First-principles data

* an As vacancy near the interface of Al2O3 on cation-terminated In0.5Ga0.5As(001), 7.9 Å into the In0.5Ga0.5As from interface 1, the upper cation-terminated (001) face of In0.5Ga0.5As against Al2O3: TASK (remark: one site in one model; the same calculation in HSE06 missed its lab check) +1/-1 CTL relative to the In$_{0.5}$Ga$_{0.5}$As VBM 0.63 eV
* Ga-for-As substitution near the interface of pseudomorphic In$_{0.5}$Ga$_{0.5}$As on InP(001), 3.8 Å into the In0.5Ga0.5As from interface 1, at a site bonded to 2 Ga + 2 In: HISS (remark: one site in one model; the same calculation in HSE06 missed its lab check) +1/0 CTL relative to the In$_{0.5}$Ga$_{0.5}$As VBM 0.06 eV, 0/-1 CTL relative to the In$_{0.5}$Ga$_{0.5}$As VBM 0.53 eV